First-principles data

B3LYP-D4/C-PCM predicts that the first transition state for cleavage of the Ta–O bond in the Ta₂O₅ cluster model TaO(OH)₂-OTaO(OH)₂ by HF₂⁻ in aqueous solution (2 further explicit waters, etchant at 1 mol/L, a path on which the metal first binds the new group; at this point: Ta-F forms and H transfer) has a Ta-O bond distance (bond to the leaving group) of 1.892 Å, a magnitude of the imaginary vibrational frequency of 203 1/cm, a forming Ta–F bond distance of 2.655 Å and an angle θ between the incipient bond and the bond to the leaving group (LG) of 79 deg.

RPBE ΔSCF on r²SCAN+rVV10 geometries predicts that a Ti atom (bonded to 4 O) of intact adsorbed Ti(OiPr)4 on pristine Mo(110) (adsorbed at an areal density of 0.65/nm²) (remark: its lab check passed, but had no case like this; its calibration, in a metal, may not carry over; less sure for a transition metal in a compound) has a BE(Ti 2p3/2) relative to the Fermi edge with single-line experimental calibration of 455.42 eV.

RPBE predicts that bulk diffusion of Mo in Ir (remark: the same calculation in r2SCAN missed its lab check) has an energy of Mo in the substitutional position above its ground-state configuration there of 0.00 eV and a substitutional molybdenum–iridium vacancy pair energy relative to the most stable molybdenum state there of 1.51 eV.

ωB97X-D3(BJ) predicts that gaseous LaCl2(OtBu)⁺ (doublet, cation of: (tert-butoxo)dichlorolanthanum) has a ZPVE of 3.424 eV.

PW6B95-D3(BJ)//ωB97X-D3(BJ) predicts that the bimolecular oxidative-addition reaction between Pt(CH₃)₂(CO)₂(g) and N₂H₄(g) producing Pt(CH₃)₂(NH₂)₂(CO)₂(g) (remark: the same calculation in ωB97M-V missed its lab check on transition metals' reaction enthalpies) has an enthalpy of reaction at 298 K of 65.9 kJ/mol.

B3LYP-D4/C-PCM predicts that the first transition state in the aqueous cleavage of the Si-H bond of Si(SiH3)3-H (a cluster model of silicon) by OH⁻ (1 further explicit water, etchant at 1 mol/L, associative path; at this point: Si-O forms) has a Si-H bond distance (bond to the leaving group) of 1.543 Å, a magnitude of the imaginary vibrational frequency of 104 1/cm, a forming Si–O bond distance of 2.248 Å and an angle θ between the incipient bond and the bond to the leaving group (LG) of 179 deg.

harmonic transition-state theory on optB88-vdW//rev-vdW-DF2 gives the Al(CH₃)₃* → Al(CH₃)₂* + CH₃* step on a mixed Al/Sc-terminated Al₃Sc(111) slab carrying 4.3 co-adsorbed N(CH₃)₂ per nm² (1.16 nm² surface supercell) (remark: the same calculation in rev-vdW-DF2 missed its lab check on clean surfaces' barriers; the saddle has no imaginary mode on a rigid slab; the layer rearranges into a higher form than its reference, and a lower one may exist; the barrier may be too low, as DFT didn't follow the whole path) a log10 of the reverse rate constant in s⁻¹ at 300 °C, per site at unit coverages of 1.2 and a log10 of the reactive uptake coefficient at 300 °C, excluding site blocking by the layer of -9.9.

PW6B95-D3(BJ)//ωB97X-D3(BJ) gives the gas-phase reaction Sn(CH₃)₄ + HCl → Sn(CH₃)₃Cl + CH₄ (remark: the same calculation in ωB97M-V missed its lab check on activation energies) a ΔH‡(298 K) relative to separated reactants on the singlet surface of 80.2 kJ/mol.

LAK on r²SCAN geometries predicts that an O atom (bonded to 2 Ga and 2 Zn; 2.76 Å from the defect) at interstitial H (charge -1; as H on metal; nearest metals Ga at 1.5 Å, Zn at 2.4 Å, Ga at 2.5 Å, Ga at 2.9 Å and Ga at 3.3 Å) in amorphous oxide of Ga and Zn in the atomic ratio 2:1 (remark: such values missed their lab check; a learned potential made the glass; usually not the lowest form at this charge) has a ¹⁷O C_Q of 2.33 MHz.

ωB97M-V/SMD//B3LYP-D4 gives the aqueous cleavage of the Si-H bond of SiH(SiH3)F-H (a cluster model of silicon) by HF (3 further explicit waters, etchant at 1 mol/L, associative path) (remark: this method missed its lab check) an electronic energy change on forming the reactant complex from the isolated reactants of -24.9 kJ/mol, an electronic energy ΔE of transition state 1 (hydrogen transfer and Si–F bond formation) referenced to the free reactants of -21.0 kJ/mol, an electronic energy of the intermediate adduct with respect to the isolated reactants of -25.1 kJ/mol, an electronic energy change from the separated reactants to the second transition state, in which the Si–H bond is cleaved and H is transferred of 20.4 kJ/mol and an electronic energy of the product complex relative to the isolated reactants of -97.4 kJ/mol.

DFT-LDA predicts that anatase TiO₂:La,W (2 La and 1 W at Ti sites, 16-formula-unit cell) (lowest-energy config. found, stress σ = 0, s.g. P1, ideal anatase axes a ≤ b) (remark: the same calculation in PBEsol on the r2SCAN+rVV10 structure missed its lab check) has an ε∞,aa of 6.31, a high-frequency dielectric constant along b of 6.16 and a high-frequency dielectric constant along c of 5.66.

rev-vdW-DF2 gives an ordered monolayer of the silanetriol C4H12O3Si (O-H* + R-Si(OH)3 → O-Si(OH)2R* + H2O, R = butyl) on hydroxylated wurtzite ZnO(0001), with 5.6 bridging OH per nm² (3.7 molecules/nm², 2 per cell) (remark: the polar slab has an unscreened field; the silanes aren't cross-linked; protons moved, so the layer isn't quite the equation's product; includes a rearrangement of the surface) a number of gauche defects in the tails of 0 per cell, an average number of bonds anchoring the adsorbate to the surface of 2.5 per molecule, an average Si–O bond length (molecule–surface) of 1.67 Å and an average O–Zn bond length (molecule–surface) of 2.01 Å.

HSE06 on r²SCAN+rVV10 geometries predicts that zinc blende Zn0.67Mg0.33O with uncompensated vacancies on 4.17% of the O sites (stress-free, one quasi-random Zn32Mg16O46 cell) (remark: not checked against measurements) has an E − Ewz of 33.1 meV per formula unit.

HSE06 ΔSCF predicts that a Si atom (bonded to 4 N at 1.71 to 1.78 Å; 3.4 Å from the defect's centre; 3.2 Å into the amorphous Si3N4 from the interface at the N face (000-1) of Al0.25Ga0.75N) at an N vacancy (charge +3; 4.0 Å into the amorphous Si3N4 from the interface at the N face (000-1) of Al0.25Ga0.75N) in a stack of Si3N4 on the polar faces of Al0.25Ga0.75N (remark: atoms' shifts narrowly missed their lab check; one small model of the interface; the frozen core made Si's shifts 12% too large in test molecules) has a Si 2p core-level shift relative to the same atom in the defect-free structure of 1.75 eV.

HSE06 ΔSCF predicts that an O atom (bonded to 1 Si at 1.60 Å and 1 Al at 1.76 Å with an angle of 131°; 5.1 Å from the defect's centre; 0.5 Å into the amorphous Al2O3 from the interface) at an O vacancy (charge 0; 2.6 Å into the amorphous Al2O3 from the interface) in a stack of amorphous Al₂O₃/amorphous SiO₂ heterostructure (remark: atoms' shifts narrowly missed their lab check; one small model of the interface) has an O 1s core-level shift relative to the same atom in the defect-free structure of -0.07 eV.

LDA on r²SCAN+rVV10 geometries gives a substrate-free ZrO₂ film 3 cation layers thick, cut parallel to the (111) plane of the non-polar Pbcn crystal (indices based on a 5.0 × 5.6 × 5.2 Å unit cell, bare surfaces) (remark: not checked against measurements; the Pbcn crystal isn't quite a minimum; it may have no barrier to the lower form; only metastable) an E_surf (mean of both faces) of 1.60 J m⁻², a ΔE vs. bulk monoclinic (P21/c) of 999.4 meV per cation and a magnitude of the vacuum-level offset between the two faces of 0.41 eV.

rev-vdW-DF2 gives the reaction Si3H8* → SiH3SiH2SiH2* + H* on Si-terminated TaSi2(10-12) precovered with 15.7 F per nm² (1.53 nm² cell) (remark: this method missed its lab check on clean surfaces' barriers; the layer has a lower arrangement that the search missed; the surface itself rearranges; counts from the reactant's rearranged layer; the search may have missed a lower arrangement of the layer; may include a further rebuilding of the surface) a transition-state energy referenced to the vapour-phase reactant of 0.40 eV.

B3LYP-D4/C-PCM gives the TS2 structure for aqueous-phase Si–Ge scission of Si(GeH₃)(OH)₂-GeH₃ (a molecular model of SiGe) by the HF₂⁻ anion (4 further explicit waters, etchant at 1 mol/L, associative path; at this point: Si-Ge breaks) a Si-Ge bond distance (bond to the leaving group) of 3.009 Å and a magnitude of the imaginary vibrational frequency of 94 1/cm.

RPBE//r²SCAN+rVV10 gives the etch step (*O)2SiF2 + Cl(g) → (*O)SiClF2 + *O• (Cl• breaking the Si-O back bond, from the Si side) on α-quartz SiO2(0001) with 9.7 F per nm² (1.44 nm² cell) (remark: not checked against measurements; without the halogen atom's spin-orbit coupling) a pre-reaction adsorption energy, negative for a bound state of 0.09 eV and a reaction energy from the separated reactants to the product of 1.21 eV.

r²SCAN+rVV10//rev-vdW-DF2 gives AlF₃* dissociation to AlF₂* + F* on the RuAl(110) surface exposing both Al and Ru (remark: the same calculation in rev-vdW-DF2 missed its lab check; the slab's lower magnetic state isn't used) an activation energy from the adsorbed reactant of 0.71 eV and a transition-state energy referenced to the vapour-phase reactant of -1.24 eV.

RPBE predicts that a single antimony adatom at the B-type step edge, with its triangular microfacet, on zinc (0001) (remark: the same calculation in r2SCAN+rVV10 missed its lab check on barriers) has an Ed on the upper terrace (hop mechanism) of 0.080 eV.

LAK on r²SCAN geometries gives an H atom (of a hydroxyl; nearest O at 0.979 and 1.86 Å; its O has In at 2.14 Å (which has 5 O), In at 2.25 Å (5 O)) at interstitial H (charge +1; as a hydroxyl; nearest metals In at 2.6 Å, In at 2.6 Å, In at 2.6 Å, Zn at 2.7 Å and Zn at 3.0 Å) in amorphous InGaZnO4 (cooled at 3 K/ps) (remark: such values missed their lab check, which had only other elements; a learned potential made the glass) a ²H NMR quadrupolar coupling parameter C_Q of 0.250 MHz and a quadrupolar asymmetry parameter ηQ of 0.03.

RPBE//r²SCAN+rVV10 predicts that the etch step F2(g) → F (on a further Ge) + F (on the site's neighbour Ge and a further Si), with the surface's Ge-Si parted (the first reaction of F2 near the Ge-Ge back bond of (*Ge)(*Si)(*SiF)GeF) on Si₀.₅Ge₀.₅(100)(2×1) with two F per dimer (one on each atom) (near the site: one Ge that starts bonded to Si at 2.37, Ge at 2.43, Ge at 2.45 and Ge at 2.45 Å, 1.22 nm² cell) (remark: not checked against measurements; one random arrangement of the alloy) has a pre-reaction adsorption energy (negative = favorable) of 0.26 eV and a reaction energy from separated reactants to product of -4.41 eV.

r²SCAN+rVV10//rev-vdW-DF2 gives the reaction TiCp2* → Ti(cyclo[CCHCHCHCH])(Cp)* + H* on Si-terminated TiSi(210) (axes b < c < a) (remark: this method puts whole depositions too far uphill; the surface itself rearranges; an adsorbate's ring lies on the surface, and has nearly left its metal) a surface reaction energy ΔE, each adsorbate in its own cell of -0.32 eV.